First-principles data

a Ga vacancy near the interface of pseudomorphic Al0.5Ga0.5N on GaN(0001), 6.2 Å into the GaN from interface 1, the Ga face, (0001), of GaN against Al0.5Ga0.5N, at a site bonded to 4 N; HSE06 (remark: one site in one model; a metastable level; the defect moves or rebonds away from this site; this method missed its lab check; includes rebonding); vertical level above valence band of GaN (charge +3 to +2): 2.17 eV; relaxation energy after the vertical transition (charge +3 to +2): 1.24 eV; vertical level above valence band of GaN (charge +2 to +3): -0.20 eV; relaxation energy after the vertical transition (charge +2 to +3): 1.13 eV; mass-weighted displacement ΔQ between the charge states (+3/+2): 13.5 amu^½ Å